First-principles data

| compound | symmetry | method | remark | formation energy referenced to the Pmn21 phases of B2NP and B2NAs [meV per atom] |
|---|---|---|---|---|
| B4N2AsP | Pm | RPA@r2SCAN | doubtful: the cell and its end members may not have kept one structure | 9.471 |